DFT results

Crystal  Space group  Theory  C11 [GPa]  C12 [GPa]  C13 [GPa]  C22 [GPa]  C23 [GPa]  C33 [GPa]
PdAu4In2  Cmmm  r2SCAN  146  104  111  151  96.9  140